Calculated properties

compound  symmetry  method  result
BiSb3S6  #11  r²SCAN+rVV10  average volume per atom 24.8 Å³ per atom
Co2Zn2B(100) slab  #12  DFT (LDA)  work function 4.50 eV
Mg3GeS4  #65  r²SCAN+rVV10  bulk modulus B 78 GPa
Sc4Pb3  #220  DFT (r2SCAN)  formation enthalpy -0.58 eV per atom
beta-Ga2O3  -  DFT (r2SCAN)  depth of the hole polaron level 1.84 eV; self-trapping energy E_ST of a hole 0.68 eV
BaHf2SnSe2S4  Pmn21  r²SCAN+rVV10  formation enthalpy -1.65 eV per atom
Ca4ScGa3O10(011) slab  #14  DFT (r2SCAN)  surface energy σ 1.33 J/m2
CsSc16N16  #65  DFT (r2SCAN)  elongation of the Wulff polyhedron 1.01; flatness of the crystal's equilibrium form 11.33; relative area of the most exposed facet family in the Wulff construction 85 %; area-weighted mean surface energy from the Wulff construction 0.26 J/m2; sphericity of the equilibrium crystal shape 0.41